Computed values

Crystal	Space group	Case	Method	Remark	Result
tetragonal tungsten disilicide	I4/mmm	Cl bound to the W vacancy, Cl next to 5 Si	r2SCAN	-	vibrational energy ħω of Cl in the fixed host (lowest of three modes) 29 meV; vibrational energy ħω of Cl in the fixed host (middle of three modes) 29 meV; vibrational energy ħω of Cl in the fixed host (highest of three modes) 50 meV
a shorted capacitor of polar (Pca21) Hf0.5Zr0.5O2 (001) between Ti-ended TiN(111) electrodes	-	8 cation planes thick, ordered alloy, rock-salt TiN strained to fit the film, abrupt single-domain model, polarization counted from cubic fluorite, with Pt in place of the metal of the electrode's first plane at its top interface, polarized away from the top interface	PBEsol on r²SCAN+rVV10 geometries	the same calculation in HSE06 missed its lab check; an electrode reconstructed; the film became distorted at an interface	electron barrier (interface that the polarization points away from) 2.30 eV; electron barrier (interface that the polarization points toward) 0.44 eV; hole barrier (interface that the polarization points away from) 1.70 eV; hole barrier (interface that the polarization points toward) 3.57 eV
amorphous InGaZnO_x (In/Ga/Zn molar ratio 4/2/3)	-	O atom (neighbours Zn at 2.01 Å (which has 5 O), In at 2.15 Å (5 O), In at 2.22 Å (6 O), In at 2.24 Å (5 O)), defect-free, quenched sample 5, 1 eV broadening, energy scale calibrated to ZnO's measured peak	r²SCAN with a full core hole	not checked against measurements; a learned potential made the glass	peak cross-section of the O K-edge absorption (1st of 3 peaks) 1.19 Mb; peak cross-section of the O K-edge absorption (2nd of 3 peaks) 0.59 Mb; peak cross-section of the O K-edge absorption (3rd of 3 peaks) 0.56 Mb
free-standing (11-20) film of 8 cation layers cut from hexagonal (P-3m1) La2O3	-	indexed on a 3.9 × 3.9 × 6.1 Å cell, with 4 H2O taken up on each face per 41 Å² cell	r²SCAN+rVV10	not checked against measurements; some molecules are loosely bound and turn easily; sensitive to the arrangement of H	change from the bulk in the spacing between cation layers 1 and 2 (counted from the face with the higher vacuum level) 3.3 %; change from the bulk in the spacing between cation layers 2 and 3 (counted from the face with the higher vacuum level) -0.6 %; change from the bulk in the spacing between cation layers 3 and 4 (counted from the face with the higher vacuum level) 0.6 %; change from the bulk in the spacing between cation layers 4 and 5 (counted from the face with the higher vacuum level) -0.5 %; change from the bulk in the spacing between cation layers 5 and 6 (counted from the face with the higher vacuum level) 0.7 %; change from the bulk in the spacing between cation layers 6 and 7 (counted from the face with the higher vacuum level) -0.6 %
baddeleyite (zirconia)	-	substitutional Cu impurity at the Zr site, net spin 1 μB at charge 0 and 0 μB at charge -1	HSE06	the spin is unsure	mass-weighted displacement ΔQ between the charge states (0/-1) 2.80 amu^½ Å; largest displacement of an atom between the charge states (0/-1) 0.22 Å
amorphous In-Ga-Zn oxide (In:Ga:Zn = 2:3:1)	-	In atom (neighbours O at 2.12, 2.12, 2.18, 2.19, 2.22 and 2.23 Å; nearest metal Ga at 3.14 Å; 2.6 Å from the defect) at interstitial H (charge +1; as a hydroxyl; nearest metals Ga at 2.5 Å, In at 2.6 Å, In at 2.8 Å, In at 2.8 Å and In at 3.1 Å)	LAK on r²SCAN geometries	such values missed their lab check, which had only other elements; a learned potential made the glass; the sign means little, as η is near 1	quadrupole coupling C_Q of ¹¹⁵In 83 MHz; field-gradient asymmetry η 0.91
Ir(111), with a quarter layer of O in fcc hollows (2×2)	-	F atom (bonded to Ti; one of 2 alike) of intact adsorbed TiF4, coverage 0.98 per nm²	RPBE ΔSCF on r²SCAN+rVV10 geometries	its lab check passed, but had no case like this; partly dissociated, with a bond stretched by over 18%; a bond of the surface opens	core-level F 1s binding energy (from the Fermi level, calibrated to one measured line) 683.07 eV
regular Si-Si bond with added 2 F near the interface of SiO2 on relaxed Si0.5Ge0.5(001)	-	0.7 Å into the Si0.5Ge0.5 from interface 2	HISS	one site in one model; not checked against measurements	binding energy (positive if bound) relative to 2 free F atoms (charge 0 before and after) 9.36 eV; binding energy (positive if bound) relative to 2 free F atoms (Fermi level at the VBM of Si0.5Ge0.5) 9.36 eV; binding energy (positive if bound) relative to 2 free F atoms (Fermi level at mid-gap of Si0.5Ge0.5) 9.36 eV; binding energy (positive if bound) relative to 2 free F atoms (Fermi level at the CBM of Si0.5Ge0.5) 9.36 eV
amorphous In-Zn mixed oxide with a molar In-to-Zn ratio of 2:1	-	O atom (bonded to 3 In and 1 Zn; 3.76 Å from the defect) at an O vacancy (charge +2; the missing O was bonded to 3 In and 1 Zn; nearest metals Zn at 2.0 Å, In at 2.4 Å, In at 2.5 Å, In at 2.6 Å and In at 3.3 Å)	r2SCAN	such values missed their lab check; a learned potential made the glass	quadrupole coupling C_Q of ¹⁷O -1.71 MHz; field-gradient asymmetry η 0.64
zinc blende boron nitride	-	K hopping between interstitial positions, path: the lowest for long-range travel, charge +1	r2SCAN	a rival form or path lies close; not checked against measurements	lowest principal value of the saddle's elastic dipole less the ground state's orientation average (positive if it expands the crystal) -15.9 eV; middle principal value of the saddle's elastic dipole less the ground state's orientation average (positive if it expands the crystal) -14.0 eV; highest principal value of the saddle's elastic dipole less the ground state's orientation average (positive if it expands the crystal) 46.1 eV
(2×2)-O/Ru(0001) (0.25 ML, hcp hollow)	-	surface Ru atom (bonded to H and 9 Ru, and to Si of the adsorbate; 1.2 Å below the adsorbate-free surface's top heavy atom) beside intact adsorbed SiH2(NEt2)2, coverage 0.57 per nm²	RPBE ΔSCF on r²SCAN+rVV10 geometries	its lab check passed, but had no case like this; partly dissociated, with a bond stretched by over 18%; at best metastable, as a reacted form is lower; a bond of the surface opens	core-level Ru 3d5/2 binding energy (from the Fermi level, calibrated to one measured line) 279.80 eV; core-level Ru 3d5/2 binding-energy shift (relative to the substrate's own line) -0.19 eV
an intermediate of the gas-phase ligand exchange Al(CH3)2Cl + Al(N(CH3)2)3 → Al(N(CH3)2)(CH3)2 + Al(N(CH3)2)2Cl	-	singlet, with both the old and the new bonds	ωB97M-V//ωB97X-D3(BJ)	not checked against measurements	enthalpy at 298 K relative to the separated reactants -179.6 kJ/mol
the gas-phase ligand exchange Ti(N(CH3)2)4 + SiH2Cl2 → TiH(N(CH3)2)3 + SiHCl2N(CH3)2	-	-	ωB97X-D3(BJ)	-	Ti-N distance (reacting bond in the first reactant) 1.90 Å; Ti-N Mayer bond order (reacting bond in the first reactant) 0.96; Hirshfeld charge on the Ti in the first reactant 0.51 e; Si-H distance (reacting bond in the second reactant) 1.47 Å; Si-H Mayer bond order (reacting bond in the second reactant) 0.94; Hirshfeld charge on the Si in the second reactant 0.35 e
aluminum nitride	-	Ca–Ca defect pair (Ca_Al–Ca_Al), charge +1, spin 3/2, about C1 symmetry, nucleus: Al with 4 N at 1.86 to 1.89 Å, 1.86 Å from the atom with the most spin	r²SCAN on HSE06 geometries	the ground state is unsure; the isotropic part lacks core polarization	isotropic ²⁷Al hyperfine coupling a -9.45 MHz; axial ²⁷Al hyperfine coupling b (A∥ = a + 2b) 0.23 MHz
the gas-phase protolysis Mo(N(CH3)2)4 + HI → Mo(N(CH3)2)3I + HN(CH3)2	-	-	ωB97M-V//ωB97X-D3(BJ)	this method missed its lab check on transition metals' reaction enthalpies	reaction enthalpy at 298 K -70.7 kJ/mol; Gibbs energy of reaction at 100 °C and 1 bar -86.2 kJ/mol; Gibbs energy of reaction at 200 °C and 1 bar -90.1 kJ/mol; Gibbs energy of reaction at 300 °C and 1 bar -93.9 kJ/mol; Gibbs energy of reaction at 400 °C and 1 bar -97.5 kJ/mol
the gas-phase abstraction Sc(Me-amd)Cp2 + OH → Sc(CH3NC(CH3)NCH2)Cp2 + H2O	-	Me-amd: N,N'-dimethylacetamidinate	ωB97X-D3(BJ)	-	Hirshfeld charge on the Sc in the first product 0.42 e; O-H distance (new bond in the second product) 0.96 Å; O-H Mayer bond order (new bond in the second product) 1.00; Hirshfeld charge on the O in the second product -0.33 e
polar orthorhombic hafnium oxide	Pca21	Mg–C defect pair (Mg_Hf–C_O), charge +1, spin 1/2, on the O site with 3 Hf at a mean 2.10 Å, about C1 symmetry, nucleus: Mg with 6 O at 1.96 to 2.34 Å and 1 C at 2.22 Å, part of the defect, 2.22 Å from the atom with the most spin	DD-PBE0 on HSE06 geometries	the electron may be partly the host's own; the isotropic part lacks core polarization	isotropic ²⁵Mg hyperfine coupling a 0.32 MHz; axial ²⁵Mg hyperfine coupling b (A∥ = a + 2b) -0.73 MHz
clean (10-10) surface of GaN	-	O atom (in C6O5W; bonded to C; 5.1 Å above the adsorbate-free surface's top heavy atom; one of 2 alike) of reacted W(CO)6 (split into C6O5W (on Ga and N) and O (on Ga)), coverage 1.01 per nm²	r²SCAN+rVV10	other products may be lower	bond length O-C 1.14 Å
4H-SiC	P63mc	As on Si's site next to interstitial H, on the quasi-cubic site of Si, net spin 0 μB at charge +2 and 1 μB at charge +1, in a metastable form at charge +2	HISS	one charge is never the lowest (negative U); the pair isn't bound at some charges; such values missed their lab check	vertical photoionization energy (electron release from charge +1) 3.22 eV; vertical emission energy if radiative (hole capture at charge +1) 0.46 eV
O_i point defect near the interface of a-HfO2 on a-InGa3Zn2O8	-	1.0 Å into the amorphous InGa3Zn2O8 from interface 2, bonded to 1 Hf + 1 In + 2 O at charge +2, bonded to 2 Hf + 1 In at charge -2	HSE06	one site in one model; the glass itself may hold the carrier; not converged with the cell's size; this method missed its lab check	transition level above valence band of amorphous InGa3Zn2O8 (+2/+1) 0.17 eV; transition level below conduction band of amorphous InGa3Zn2O8 (+2/+1) 2.69 eV; transition level above valence band of amorphous HfO2 (+2/+1) 0.08 eV; transition level below conduction band of amorphous HfO2 (+2/+1) 5.48 eV
homogeneous gas-phase protolytic reaction between W(CH3)5(OH) and H2O producing W(CH3)4(OH)2 and CH4	-	-	transition-state theory with Eckart tunneling on r²SCAN-D4//ωB97X-D3(BJ)	the same calculation in ωB97M-V missed its lab check on rates	log10 of the rate constant in cm³ molecule⁻¹ s⁻¹ (100 °C, high-pressure limit) -18.9; log10 of the rate constant in cm³ molecule⁻¹ s⁻¹ (200 °C, high-pressure limit) -18.1; log10 of the rate constant in cm³ molecule⁻¹ s⁻¹ (300 °C, high-pressure limit) -17.5; log10 of the rate constant in cm³ molecule⁻¹ s⁻¹ (400 °C, high-pressure limit) -17.1
As vacancy close to the GaAs(110)/HfO2 interface	-	5.0 Å into the GaAs from interface 1, the upper (110) face of GaAs against HfO2, at a site bonded to 4 Ga	HSE06	one site in one model; the defect moves or rebonds away from this site; this method missed its lab check	effective correlation energy U (charge -1) 0.56 eV; effective correlation energy U (charge -2) -0.58 eV
amorphous In-Ga mixed oxide with a molar In-to-Ga ratio of 1:5	-	Ga atom (bonded to 4 O at 1.80 to 1.88 Å) (the higher in coupling of 2 such), defect-free, quenched sample 7	HSE06 on r²SCAN geometries	such values missed their lab check; a learned potential made the glass	quadrupole coupling C_Q of ⁷¹Ga -20.6 MHz
Co	Fm-3m	Mn-N pair (Mn on Co's site and interstitial N), 108-site supercell, 3.96 Å apart, sharing 1 host neighbour, N beside 6 Co	r2SCAN	-	shortest N-Co distance 1.86 Å